compound	space group	case	functional	remark	electron effective mass [m_e]	experiment
trigonal ZnPbSSe	P3m1, No. 156	+0.75% [1-100] uniaxial strain	vdW-DF2	doubtful: the gap is so narrow that the bands may be inverted	0.13	-
orthorhombic PbRbI<sub>2</sub>Br	Pmmm, No. 47	pressure: 8 GPa	PBEsol	-	0.22	-
tetragonal Ga<sub>2</sub>YLaO<sub>6</sub>	I-42m, No. 121	-	r2SCAN	-	0.75	-
tetragonal Ag<sub>5</sub>FBr<sub>4</sub>	I4/mmm, No. 139	-	GFN1-xTB (tight binding)	-	0.87	-
BaPb2As2O8	P1	+1% biaxial strain in the (010) plane	PBE	-	0.52	-
rock salt zinc(II) oxide	Fm-3m, No. 225	(001) in-plane biaxial strain of +1.6%, no out-of-plane cell relaxation	PBEsol	-	0.17	unstrained ZnO (P63mc): electron mass = 0.27 m_e (mean value)
cubic antiperovskite Na<sub>3</sub>OCl	-	(111) plane strained biaxially by -1%	PBEsol+D3(BJ)	-	0.35	-
orthorhombic SnGeSi<sub>2</sub>O<sub>8</sub>	Pmmm, No. 47	under +0.75% shear between [100] and [001]	PBE	-	0.28	-
CdZn3S2Te2	P-4m2	+0.8% biaxial strain in the (001) plane	LDA	-	0.10	-
monoclinic HfGeSiO<sub>6</sub>	P2, No. 3	-	LDA	-	0.65	-
InGaScAlO6	R3	-1% uniaxial strain along [0001]	PBEsol	-	0.35	-
CuAlTe2	-	sheet, +6% uniaxial strain in its plane, at right angles to a shortest lattice vector	PW91	-	0.20	-
orthorhombic Ti<sub>3</sub>N<sub>2</sub>O<sub>3</sub>	Cmc2<sub>1</sub>, No. 36	(001) plane strained biaxially by +0.8%	SCAN	doubtful	1.55	-
triclinic NbTaLi<sub>8</sub>K<sub>2</sub>O<sub>10</sub>	P1, No. 1	(010) plane strained biaxially by -0.8%	optB88-vdW	doubtful	6.48	-
GaInSSe	-	freestanding sheet	r2SCAN	-	0.23	-
monoclinic Pb<sub>2</sub>P<sub>2</sub>S<sub>7</sub>	C2, No. 5	-1% [001] uniaxial strain	PBEsol	doubtful	1.00	-
monoclinic SnSiO<sub>4</sub>	Pc, No. 7	-	PBEsol	-	0.62	-
Cd4TeS3	P-43m	-	PBE+D3(BJ)	-	0.10	-
In<sub>2</sub>SbBr	-	freestanding sheet, at the lattice parameters of In<sub>2</sub>SbCl	RPBE	-	0.34	-
tetragonal ZrGa<sub>2</sub>BaO<sub>6</sub>	P4/mmm, No. 123	-	r2SCAN	-	0.68	-
SnSrTi2O6	P4/mmm	-	LAK	doubtful	0.70	-
beta-tin(II) selenide	Cmcm, No. 63	(010) in-plane biaxial strain of +1.5%, no out-of-plane cell relaxation	LAK	doubtful	0.22	-
monoclinic Mo<sub>4</sub>SeS<sub>7</sub>	Cm, No. 8	-	GFN1-xTB (tight binding)	doubtful: it relaxed to a cell whose proportions differ from the given one's by over 8%	0.82	-
orthorhombic Bi<sub>2</sub>Se<sub>3</sub> (bismuth triselenide)	Pnma, No. 62	pressure: 6 GPa	LDA	-	0.26	Bi2Se3 (R-3m) at ambient pressure: electron mass = 0.16 m_e (density-of-states, from transport, extrapolated to band edge)